Q: What does r2SCAN+rVV10 give for the reaction Sn-O + H2 → Sn-H + H-O of one molecule with one Sn-O bond in a-SnO2 (reactant geometry, molecule beside one Sn–O bond (2.05 Å) picked for low saddle-point energy, attacked Sn bound to 5 O, leaving O shared by 3 Sn, angles of 102° and 131° with this bond) (remark: a learned potential made the glass; other bonds change too)?
A: The distance of the departing oxygen atom from the attacked tin atom is 2.05 angstrom, the r(Sn_attacked–H_mol) for the molecule's attacking atom is 2.17 angstrom, the distance between the molecule's attacking and transferred hydrogen atoms is 0.78 angstrom and the distance between the leaving O and the transferred H is 2.49 angstrom.